DFT (LDA) run on Cl3CsCu [P6_3/mmc] finished: DOS near E_F (about ±0.2 eV) = 1.097 states/eV per atom, maximum site-projected spin moment = 0.000 μB [measured: Cl3CsCu (hexagonal, P6122): ordered moment 0.58 μB (for Cu, 4.2 K)]
DFT-r2SCAN run on CGe5Si6 [Cm], +5.4% shear strain between [001] and [010] finished: E(ε) − E(0) = 13.53 meV atom⁻¹, shear stress σ_s = 4.210 GPa
SevenNet-l3i5 (machine-learned potential) run on ordered V3Al0.5In0.5 [Pm-3] finished: incompressibility = 140 GPa
DFT-PBEsol run on 15R-SiC [R3m] finished: static dielectric constant ε_0 = 10.6 [measured: static permittivity 9.7 (15R, in the basal plane)]